{"formula": "HfRu2Cd", "sg": "P4/mmm, #123", "xc": "PBEsol+SOC", "magnetic moment per atom [μB per atom]": 0.13}
{"formula": "InGaAlSb3", "sg": "Cc, #9", "xc": "r²SCAN+D4", "remark": "doubtful: it includes the strain energy of another functional's geometry", "formation enthalpy [eV/atom]": -0.21}
{"formula": "ZrRu2Sn", "sg": "Fm-3m, #225", "xc": "r2SCAN meta-GGA", "lowest q = 0 optical phonon frequency ν_opt (minus sign if imaginary) [cm^-1]": 185.9}
{"formula": "BaPdBi2", "sg": "Cmcm, #63", "xc": "HSE06 hybrid DFT", "D(E) averaged from about 0.2 eV below to about 0.2 eV above EF [states/eV per atom]": 0.304, "shear modulus (VRH average) [GPa]": 18.57, "E_Hill [GPa]": 49.76, "polycrystalline Poisson's ratio ν (Hill average)": 0.340, "polycrystalline longitudinal elastic wave velocity vl [km/s]": 2.930, "transverse acoustic velocity vT in polycrystalline form [km/s]": 1.443}
{"formula": "RbCaSbBr6", "sg": "P312, #149", "xc": "GGA-PBEsol", "B0 [GPa]": 11}
{"formula": "La2Ag3AuSi4", "sg": "C222, #21", "case": "at 4.5 GPa", "xc": "r²SCAN+SOC", "V/N [Å³ per atom]": 18.9}
{"formula": "ordered Sn0.2Ge0.4Si0.4", "sg": "Imm2, #44", "xc": "HISS", "V/N [Å³ per atom]": 23.5}
{"formula": "LiVTe2", "sg": "P6_3/mmc, #194", "case": "on the lattice of LiNbTe2", "xc": "GGA-PBEsol", "calculated VBM–CBM gap [eV]": 0.23}
{"formula": "Ta3C2P", "sg": "P6_3/mmc, #194", "xc": "GGA-PBEsol", "phonon-limited basal-plane resistivity at 300 K [μΩ-cm]": 64.00, "300 K lattice-scattering resistivity along c [μΩ-cm]": 29.37, "dimensionless electron–phonon coupling λel-ph": 0.721, "electronic mean free path at T = 300 K [nm]": 3.415}
{"formula": "InAlGa2Sb4", "sg": "Amm2", "xc": "TASK", "mh* (harmonic average over directions) [m₀]": 0.116}
{"formula": "SrCaAu2", "sg": "Fm-3m", "xc": "r2SCAN meta-GGA", "lowest q = 0 optical phonon frequency ν_opt (minus sign if imaginary) [cm^-1]": 46.20, "dimensionless electron–phonon coupling λel-ph": 0.414, "electronic mean free path at T = 300 K [nm]": 8.076}
{"formula": "C5Ge2Si3", "sg": "R3m", "xc": "MS1", "D(E) averaged from about 0.2 eV below to about 0.2 eV above EF [states/eV per atom]": 0.213}